Calculated properties

[r2SCAN] nitrogen substituting for oxygen near the interface of amorphous SiO2 on amorphous InGaZnO4, site with 1 Ga, 1 In and 1 Si neighbors in amorphous InGaZnO4, 0.8 Å away from interface 1 (remark: one site in one model; a metastable level in HSE06; the glass itself may hold the carrier; the same calculation in HSE06 missed its lab check): transition level above valence band of amorphous InGaZnO4 (0/-1) = 1.38 eV